Simulation summary

Calculations on AgTeSe2 (I4/mmm) with PBEsol (remark: doubtful: the cell and its end members may not have kept one structure) yield an E$_{mix}$ (ref. AgTe$_3$ and AgSe$_3$, both Im$\bar{3}$m) of -19.17 meV atom⁻¹.